Computed values

formula; space group; system; functional; remark; result
LiHgGaTe3; C2221; bands: hse06, direction: fastest, kelvin: 300, field: 100, length: 50, height: 0.8; ensemble Monte Carlo (on r²SCAN's valleys corrected by HSE06, with an input set by hand); with an input chosen by hand; "mean velocity of electrons over their first 50 nm at 100 kV/cm 3.03 10⁷ cm/s; electron mobility along the field by Monte Carlo 640 cm²/(V s)"
Cd₂InAlSb₂Te₂; C2; bands: hse06, direction: fastest, kelvin: 300, field: 100, length: 50; ensemble Monte Carlo (on r²SCAN's valleys corrected by HSE06); -; "mean velocity of electrons over their first 50 nm at 100 kV/cm 4.27 10⁷ cm/s; electron mobility along the field by Monte Carlo 2800 cm²/(V s)"
Cu₂InBS₄; I4̄; -; ensemble Monte Carlo (on r²SCAN's valleys corrected by HSE06); -; "mean velocity of electrons over their first 50 nm at 100 kV/cm 1.96 10⁷ cm/s; drift velocity of electrons at 100 kV/cm 1.16 10⁷ cm/s"
spinel ZnSc₂S₄; -; -; ensemble Monte Carlo (on r²SCAN's valleys corrected by HSE06); -; "mean velocity of electrons over their first 50 nm at 100 kV/cm 1.22 10⁷ cm/s; drift velocity of electrons at 100 kV/cm 1.35 10⁷ cm/s"
BaPbSn₂O₆; R3; bands: hse06, direction: fastest, kelvin: 300, field: 100, length: 50; ensemble Monte Carlo (on r²SCAN's valleys corrected by HSE06); -; "mean velocity of electrons over their first 50 nm at 100 kV/cm 0.77 10⁷ cm/s; electron mobility along the field by Monte Carlo 100 cm²/(V s)"
lanthanum copper oxysulfide; P4/nmm; bands: hse06, direction: fastest, kelvin: 300, field: 100, length: 50; ensemble Monte Carlo (on r²SCAN's valleys corrected by HSE06); -; "mean velocity of electrons over their first 50 nm at 100 kV/cm 0.55 10⁷ cm/s; electron mobility along the field by Monte Carlo 70 cm²/(V s)"
InGaSe₃; P3m1; bands: hse06, direction: fastest, kelvin: 300, field: 100, length: 50; ensemble Monte Carlo (on r²SCAN's valleys corrected by HSE06); -; "mean velocity of electrons over their first 50 nm at 100 kV/cm 3.32 10⁷ cm/s; electron mobility along the field by Monte Carlo 950 cm²/(V s)"
PbAs2O6; P-31m; bands: hse06, direction: fastest, kelvin: 300, field: 100, length: 50; ensemble Monte Carlo (on r²SCAN's valleys corrected by HSE06); -; "mean velocity of electrons over their first 50 nm at 100 kV/cm 0.65 10⁷ cm/s; electron mobility along the field by Monte Carlo 83 cm²/(V s)"
K4In3GaP4; Pm; bands: hse06, direction: fastest, kelvin: 300, field: 100, length: 50; ensemble Monte Carlo (on r²SCAN's valleys corrected by HSE06); with couplings borrowed from higher states; "mean velocity of electrons over their first 50 nm at 100 kV/cm 1.35 10⁷ cm/s; electron mobility along the field by Monte Carlo 240 cm²/(V s)"